Crystal & Symmetry & Functional & Energy by which the lowest direct gap exceeds the band gap with the DD-r2SCANH functional [eV] \\
\hline
bismuth titanate niobate (Bi$_3$TiNbO$_9$) & No. 4 & DD-r2SCANH with spin-orbit coupling & 0.20 \\
Ga$_2$SiTe & No. 122 & DD-r2SCANH with spin-orbit coupling & 0.15 \\
jeppeite (potassium hexatitanate) & - & DD-r2SCANH & 0.07 \\
melilite-type Sr$_2$MgGe$_2$O$_7$ & - & DD-r2SCANH with spin-orbit coupling & 0.07 \\
palladium phosphide sulfide (PdPS) & No. 60 & DD-r2SCANH with spin-orbit coupling & 0.17 \\
Mg3SeS2 & Cc & DD-r2SCANH with spin-orbit coupling & 0.00 \\
ordered Ge$_{0.75}$Si$_{0.25}$O$_2$ & No. 154 & DD-r2SCANH with spin-orbit coupling & 0.03 \\
ZrOTe & No. 129 & DD-r2SCANH with spin-orbit coupling & 0.26 \\
titanium(IV) oxysulfate (TiO(SO$_4$)) & No. 62 & DD-r2SCANH & 0.00 \\
Ru-Ga compound RuGa$_2$ & No. 70 & DD-r2SCANH with spin-orbit coupling & 0.87 \\
thallium niobium selenide (Tl$_3$NbSe$_4$) & No. 217 & DD-r2SCANH with spin-orbit coupling & 0.15 \\
AgIn5S8 & F-43m & DD-r2SCANH with spin-orbit coupling & 0.05 \\
TaSbO$_5$ & No. 9 & DD-r2SCANH with spin-orbit coupling & 0.00 \\
magnesium zinc nitride (Mg$_8$ZnN$_6$) & No. 193 & DD-r2SCANH with spin-orbit coupling & 0.00 \\
TlGaTe2 & I4/mcm & DD-r2SCANH with spin-orbit coupling & 0.00 \\
Sr$_3$Al$_3$Ge$_2$SbO$_{14}$ & No. 150 & DD-r2SCANH with spin-orbit coupling & 0.09 \\
CsLi$_2$BS$_3$ & No. 62 & DD-r2SCANH with spin-orbit coupling & 0.07 \\
Cu2BeSnSe4 & I-4 & DD-r2SCANH with spin-orbit coupling & 0.00 \\
yttrium zirconium oxide (Y$_2$ZrO$_5$) & No. 15 & DD-r2SCANH with spin-orbit coupling & 0.00 \\
CaAl2P2 & P63/mmc & DD-r2SCANH & 1.61 \\
copper tantalum oxide (CuTaO$_3$) & No. 12 & DD-r2SCANH with spin-orbit coupling & 0.04 \\
barium zirconium oxide (Ba$_4$Zr$_3$O$_{10}$) & No. 139 & DD-r2SCANH with spin-orbit coupling & 0.16 \\
NbSbO$_5$ & No. 9 & DD-r2SCANH with spin-orbit coupling & 0.29 \\
wurtsalt ZnZrN$_2$ & - & DD-r2SCANH with spin-orbit coupling & 0.70 \\